First-principles data

[DFT (PBEsol)] C40 chromium disilicide, -3.6% uniaxial deformation along [0001], cell otherwise fixed: energy relative to the unstrained cell = 23.14 meV/atom, uniaxial stress, positive in tension = -18.54 GPa
[PET-OMAD-S (machine-learned potential)] ordered Sc₀.₅Al₀.₅N (#12), +1% uniaxial deformation along [100]: energy relative to the unstrained cell = 1.324 meV/atom, uniaxial stress, positive in tension = 4.324 GPa
[EAM (force field)] D022 tantalum trialuminide, under +0.75% shear between [100] and [001]: energy relative to the unstrained cell = 0.099 meV/atom, shear stress = 0.251 GPa
[MACE-MPA-0 (machine-learned potential)] Zn₄Au₄Y₂CaSr (#12), +1.2% (001) biaxial strain: energy relative to the unstrained cell = 1.596 meV/atom, mean in-plane stress, positive in tension = 0.928 GPa
[WC] ordered LiCl₀.₇₅Br₀.₂₅ (#221), -1.2% (001) biaxial strain: energy relative to the unstrained cell = 1.535 meV/atom, mean in-plane stress, positive in tension = -0.933 GPa
[DFT (PBEsol)] K₂RbH₂F (#139), +0.75% (001) biaxial strain: energy relative to the unstrained cell = 0.348 meV/atom, mean in-plane stress, positive in tension = 0.333 GPa
[SevenNet-l3i5+D3(BJ) (machine-learned potential)] Sn₃HfO₈ (#115), -1.5% uniaxial deformation along [001], cell otherwise fixed: energy relative to the unstrained cell = 1.911 meV/atom, uniaxial stress, positive in tension = -2.942 GPa
[WC] ScGaAl2N4 (P-42m), -4.5% uniaxial strain along [001], other dimensions held: energy relative to the unstrained cell = 19.62 meV/atom, uniaxial stress, positive in tension = -11.35 GPa
[PET-OMat-S (machine-learned potential)] ordered Ga₀.₂₅Al₀.₇₅N (#115), +1% (100) biaxial strain: energy relative to the unstrained cell = 2.888 meV/atom, mean in-plane stress, positive in tension = 4.162 GPa
[PET-MAD-S 1.6 (machine-learned potential)] ThCr2Si2-type Ni₂LaAs₂, -1.5% (001) biaxial strain: energy relative to the unstrained cell = 3.527 meV/atom, mean in-plane stress, positive in tension = -2.126 GPa
[DFT (PBEsol)] GaB₄As₃PSb (#1), -2.4% uniaxial deformation along [100], cell otherwise fixed: energy relative to the unstrained cell = 6.261 meV/atom, uniaxial stress, positive in tension = -5.468 GPa
[GFN1-xTB (tight binding)] Ga₂In₃P₄Sb (#160), +0.8% (0001) biaxial strain: energy relative to the unstrained cell = 1.061 meV/atom, mean in-plane stress, positive in tension = 0.836 GPa
[PET-OMat-S (machine-learned potential)] InAl2P2Sb (Cm), +2.4% uniaxial strain along [100], other dimensions held: energy relative to the unstrained cell = 5.258 meV/atom, uniaxial stress, positive in tension = 2.743 GPa
[optPBE-vdW] In5P2As2Sb (Cm), -0.8% uniaxial strain along [100]: energy relative to the unstrained cell = 0.459 meV/atom, uniaxial stress, positive in tension = -0.612 GPa
[Stillinger-Weber (force field)] ZnHg₃S₂Te₂ (#25), -2.4% (001) biaxial strain: energy relative to the unstrained cell = 5.713 meV/atom, mean in-plane stress, positive in tension = -1.422 GPa
[GFN1-xTB (tight binding)] beryllium telluride (#216), +1.5% equibiaxial strain in (111), other strain components zero: energy relative to the unstrained cell = 6.607 meV/atom, mean in-plane stress, positive in tension = 3.187 GPa
[AM05] ZrSi2C3 (Imm2), -1.5% uniaxial strain along [010]: energy relative to the unstrained cell = 1.673 meV/atom, uniaxial stress, positive in tension = -2.866 GPa
[r²SCAN+D3(BJ)] rock-salt CaO (Fm-3m), -1.6% uniaxial strain along [110]: energy relative to the unstrained cell = 2.244 meV/atom, uniaxial stress, positive in tension = -3.322 GPa
[DFT (PBEsol)] CsRbCaCl4 (I4mm), +1.2% biaxial strain in the (001) plane: energy relative to the unstrained cell = 1.315 meV/atom, mean in-plane stress, positive in tension = 0.508 GPa
[r2SCAN meta-GGA] Pt₂Rb₃KH₄ (#115), -2.4% uniaxial deformation along [100], cell otherwise fixed: energy relative to the unstrained cell = 1.675 meV/atom, uniaxial stress, positive in tension = -0.878 GPa
[BKS (force field)] low cristobalite (silicon(IV) oxide), +1% uniaxial deformation along [001]: energy relative to the unstrained cell = 0.182 meV/atom, uniaxial stress, positive in tension = 0.463 GPa
[TM] MoMg₃P₄ (#31), -0.5% uniaxial deformation along [100]: energy relative to the unstrained cell = 0.066 meV/atom, uniaxial stress, positive in tension = -0.168 GPa
[DFT (PBEsol)] TlLiCl₂ (#63), -1.5% (010) biaxial strain: energy relative to the unstrained cell = 0.932 meV/atom, mean in-plane stress, positive in tension = -0.408 GPa
[rigid-ion Morse (force field)] ordered Mg₀.₅Zn₀.₅O (#166), under +3.6% shear between [0001] and [112̄0]: energy relative to the unstrained cell = 3.874 meV/atom, shear stress = 3.719 GPa